Calculated properties

At the r²SCAN level, a Zn atom (bonded to 4 O; 4.00 Å from the defect) at an O vacancy (charge 0; the missing O was bonded to 1 In, 1 Ga and 1 Zn; nearest metals Zn at 1.6 Å, Ga at 1.8 Å, In at 2.5 Å, Zn at 2.6 Å and In at 3.1 Å) in InGaZnO₄ in a low-density amorphous state at 5.24 g/cm³ (remark: not checked against measurements; a learned potential made the glass; with the core hole its sign may differ) shows an initial-state zinc 1s core-electron binding energy minus its mean value in the film without defects of 0.11 eV and a change in the atom's initial-state Zn 1s binding energy on introducing the defect of -0.41 eV.